Simulation summary

LaHBrI in R3m, no. 160, in the LaFBrI lattice by rVV10 (remark: without LO-TO splitting) -> highest-frequency Γ mode without LO–TO splitting 842 1/cm
chalcopyrite CuGaTe2, +1.5% [001] uniaxial strain by HSE06 -> theoretical energy gap 1.30 eV [experiment: unstrained CuGaTe2 (chalcopyrite, I-42d): band gap 1.2 eV (300 K)]
Au2Al in P6_3/mmc, no. 194 by LDA -> density of states within about 0.2 eV of the Fermi energy 0.281 states/eV per atom
Sn2Si3 in Cm, no. 8 by r2SCAN -> average bond length from Sn to its 4 closest atoms 2.679 angstrom